Computed values

DFT (PBEsol) run on SrCu3Si2 in P6_3/mmc, (10-10) surface plane, 7.0 Å film finished: density of states within about 0.2 eV of the Fermi energy = 0.471 states/eV per atom
DFT-LDA run on InSn2Te3 in P-3m1, (11-20) surface plane, 6.6 Å film (remark: doubtful) finished: density of states within about 0.2 eV of the Fermi energy = 0.327 states/eV per atom
HSE06 hybrid DFT run on Ti3Ru in Fm-3m, (1 1 0) surface plane, 6.6 Å film finished: density of states within about 0.2 eV of the Fermi energy = 0.452 states/eV per atom, spin polarisation near the Fermi level = 5.66 %, maximum site-projected spin moment = 1.418 Bohr magnetons
DFT (PBEsol) run on SrIr2As2 in I4/mmm finished: density of states within about 0.2 eV of the Fermi energy = 0.409 states/eV per atom, G_Hill = 23.97 GPa, VRH-averaged elastic modulus E = 66.62 GPa, single-crystal elastic constant C11 = 205.8 GPa, single-crystal elastic constant C12 = 96.99 GPa, single-crystal elastic constant C13 = 63.98 GPa
HSE12 run on Hf2In5, (100) film, about 10 Å thick, with Tl for the outermost In finished: density of states within about 0.2 eV of the Fermi energy = 0.517 states/eV per atom
MS-B86bl run on Ti2SnN in R3m, (11-20) surface plane, 9.2 Å film finished: density of states within about 0.2 eV of the Fermi energy = 0.568 states/eV per atom
HSE06 hybrid DFT run on Mg3RhCu2In3, (10-10) film, about 13 Å thick (on the ordered crystal's own axes), with Ga for the outermost In (remark: doubtful) finished: density of states within about 0.2 eV of the Fermi energy = 0.346 states/eV per atom
r²SCAN+rVV10 run on YNiO3 in Pnma, (001) surface, 10.3 Å film finished: density of states within about 0.2 eV of the Fermi energy = 0.119 states/eV per atom, spin polarisation near the Fermi level = 98.88 %, maximum site-projected spin moment = 0.996 Bohr magnetons
DFT (PBEsol) run on Nb5Au in Cmmm, (100) surface, 9.2 Å film finished: density of states within about 0.2 eV of the Fermi energy = 1.150 states/eV per atom
HISS run on LaZnSi in I4_1md finished: density of states within about 0.2 eV of the Fermi energy = 0.498 states/eV per atom
HSE06 hybrid DFT run on Ta6V7 in R-3m, (10-11) surface plane, 4.3 Å film finished: density of states within about 0.2 eV of the Fermi energy = 0.935 states/eV per atom
DFT (PBEsol) run on BaMgAu2Ga in I-4m2, (100) surface, 6.6 Å film (remark: doubtful) finished: density of states within about 0.2 eV of the Fermi energy = 0.461 states/eV per atom
BEEF-vdW run on MgYAu4Zn2 in R-3m, (11-20) surface plane, 9.0 Å film finished: density of states within about 0.2 eV of the Fermi energy = 0.466 states/eV per atom
r2SCAN meta-GGA run on Ir2InGa in P4/mmm, (110) surface, 8.4 Å film finished: density of states within about 0.2 eV of the Fermi energy = 0.653 states/eV per atom
HSE06 hybrid DFT run on Sc5Si3 in I4/mcm, (101) surface, 9.5 Å film finished: density of states within about 0.2 eV of the Fermi energy = 0.597 states/eV per atom
HSEsol run on RhCu4Zn5 in P4/mmm finished: density of states within about 0.2 eV of the Fermi energy = 0.223 states/eV per atom